Calculated properties

rev-vdW-DF2//r2SCAN+rVV10 gives TMA on the clean GaN(10-10) surface (intact molecule, surface coverage 1.01 nm^-2) (remark: not checked against measurements; partly dissociated, with a bond stretched by over 18%; at best metastable, as a reacted form is lower in r2SCAN+rVV10) an E_ads (vs. ½ Al2Me6) of -1.71 eV.